Computed values

Q: What does transition-state theory on r2SCAN+rVV10 give for the reaction Si-CH3 + HBr → Si-Br + CH4 of one molecule with one Si-CH3 bond in organosilicate glass (SiCOH) in porous form (methyl:Si = 2:3, cell formula Si27C18O45H54) (at one 1.84 Å bond picked for a low product, with the attacked Si bonded to 3 O and 1 C, and the leaving C to 3 H and 1 Si at angles of 110°, 111° and 111° to the bond) (remark: not checked against measurements; the glass is a bond-switching model; no tunnelling or back reaction)?
A: The log10 of the frequency factor in s⁻¹ at 25 °C, zero-point term included is 11.3, the intrinsic rate constant at 400 °C with the molecule in place at the bond (log10 of the value in s⁻¹) is -1.0, the log10 per-bond rate (s⁻¹, equilibrated with 1 bar of gas, 400 °C) is -6.0, the log10 of the frequency factor in s⁻¹ at 400 °C, zero-point term included is 11.7, the intrinsic rate constant at 900 °C with the molecule in place at the bond (log10 of the value in s⁻¹) is 4.5 and the log10 per-bond rate (s⁻¹, equilibrated with 1 bar of gas, 900 °C) is -0.9.

Q: What does PBEsol give for In on C's site in 3C-SiC (F-43m) (charge +1, 2 unpaired electrons) (remark: rough, as its electronic state depends on the k-points)?
A: The In–Si distance to the 3 nearest Si neighbors is 2.33 Å, the force constant k of the In–Si stretch (3 nearest Si atoms) is 12.4 eV/Å², the In–Si distance (4th nearest Si atom) is 2.34 Å and the spring constant along the line from indium to the 4th closest silicon atom is 11.3 eV/Å².

Q: What does r2SCAN give for the N-vacancy pair (N_i–V_Al) in Al2Ca (Fd-3m, No. 227) (in a hole beside the vacant site) (remark: another form may be the real one; another form has nearly the same energy)?
A: The Ω_rel (supercell size: 192 sites) is 5.0 Å³, the d_min(defect–Al) is 1.87 Å, the offset of the N atom from the centre of the vacant lattice site is 3.31 Å and the Q_Bader(N), defect atom is -2.57 e.

Task: estimate the optB86b-vdW on r2SCAN geometries result for vacancy-mediated migration of K in Nb (Im-3m, No. 229) (on Nb's site, paired with a vacancy of Nb) (remark: the same calculation in r2SCAN missed its lab check on differences between solutes).
Answer: activation energy of diffusion with equilibrium vacancies 2.70 eV and Q at fixed vacancy concentration -0.10 eV

Task: estimate the PBE0-D3(BJ)/SMD//B3LYP-D4 result for the B-O bond-breaking reaction in wet etching of borosilicate glass (modeled as a B(OH)2-OSi(OH)3 cluster) by aqueous OH⁻ (6 further explicit waters, etchant at 1 mol/L, associative path) (remark: this method missed its lab check).
Answer: ΔG‡ at 25 °C (maximum rise in G from the reactants or any prior minimum) 41.2 kJ/mol and log10 of the Eyring rate constant per bond (s⁻¹) at 25 °C and 1 M etchant 5.6

Q: What does LAK on r2SCAN geometries give for an In atom (bonded to 6 O at 2.07 to 2.54 Å) in amorphous In-Ga oxide (In:Ga = 1:2) (defect-free, quenched sample 6) (remark: such values missed their lab check, which had only other elements; a learned potential made the glass)?
A: The nuclear quadrupole interaction constant C_Q(¹¹⁵In) is 286 MHz.

Q: What does ωB97M-V/SMD//B3LYP-D4 give for the intermediate in the aqueous oxidation of the Si-H bond of SiH(SiH3)(OH)-H (a cluster model of silicon) by HO2⁻ (3 further explicit waters, etchant at 1 mol/L, multistep oxidation; at this point: adduct)?
A: The Wiberg bond order between the central Si and the leaving H is 0.86, the q_IAO(central Si) is 0.87 e and the IAO atomic charge on the departing H atom is -0.21 e.

Q: What does r2SCAN molecular dynamics give for the recoil ejection of Si from the surface of β-Si3N4(10-10), initially bare, with 2 N replaced by 3 O at 3.0 per nm² (kick along the outward normal to the Si atom, which has 1 Si-N and 3 Si-O bonds to the surface and lies 1.04 Å below the highest atom, 1.32 nm² cell at 0 K) (remark: not checked against measurements; it probably has to squeeze past another atom; from the kinematics of one elastic head-on hit from behind, so not a sputtering threshold)?
A: The minimum He projectile energy E_min for the threshold recoil is 48.5 eV, the minimum Ne projectile energy E_min for the threshold recoil is 21.8 eV, the minimum Ar projectile energy E_min for the threshold recoil is 21.9 eV, the minimum Kr projectile energy E_min for the threshold recoil is 28.2 eV, the minimum Xe projectile energy E_min for the threshold recoil is 36.5 eV and the minimum electron kinetic energy needed to reach the recoil threshold is 223 keV.